First-principles data

Formula	Symmetry	Case	Method	Remark	Result
Tm7P3S6	P-31m	(2-1-12) facet, against: TiO2	r2SCAN+rVV10	4f levels left out	semilocal ionisation potential IP = E_vac − EV 4.86 eV; semilocal electron affinity χ = E_vac − EC 4.17 eV
La2AlGeO6	C2/m	-	r²SCAN	-	maximum local magnetic moment 0.20 μB; Js 0.00 T; abs(P(EF)) 0.00 %; ferromagnetic stabilization energy relative to the lowest competing magnetic order -35 meV per magnetic atom
Zr4Zn2O	C2/m	-	r²SCAN	-	average volume per atom 17.6 Å3/atom
Cu2SeS	R3m	-	r²SCAN	-	volumetric mass density 5.47 g/cc; energy relative to the most stable decomposition products 114 meV atom⁻¹; atomization energy per atom 3.45 eV atom⁻¹; DOS(EF) 0.73 per eV per atom
Ca3Cu4MgN4	P-4m2	-	r²SCAN	-	average volume per atom 14.3 Å3/atom
Li2NiZnSb2	Pna21	-	r²SCAN	-	formation energy per atom -0.37 eV atom⁻¹
Cu6PtO8	Immm	-	r²SCAN	-	magnetic moment 0.00 Bohr magnetons per atom
Mg2Pt2Sc2O9	P-3c1	-	HSE	-	magnetic moment 0.00 Bohr magnetons per atom
vanadyl molybdate	P4/n	(001) facet	r2SCAN+U+rVV10	-	ΔE_ads(H2O) at a metal/metalloid cation site -0.71 eV; E_ads(H2O) − E_ads(NH3) on a metal or metalloid ion 0.09 eV; ΔE_ads(NH3) at a metal/metalloid cation site -0.79 eV
MgCdZn3O5	Pna21	(010) facet	r²SCAN	-	surface energy 1.13 J/m²
CoRuAl2	Fm-3m	neutral Co vacancy, Co-rich	r²SCAN	-	formation enthalpy 1.47 eV
TlAsS3	Immm	-	an optimally tuned hybrid with spin-orbit coupling	-	computed E_gap 2.26 eV
nickel(II) metavanadate	Pmc21	-	r2SCAN+U	the magnetic order is undecided	maximum local magnetic moment 1.68 μB; Js 0.21 T; ferromagnetic stabilization energy relative to the lowest competing magnetic order 0.0 meV per magnetic atom
Be31GeTe32	P-43m	-	HSE	-	computed E_gap 1.51 eV
Fe2Ga	P6222	(0001) facet	r²SCAN	-	surface energy 1.59 J/m²
RbLi2Sc3O6	P-3m1	-	r2SCAN+rVV10	-	computed E_gap 3.95 eV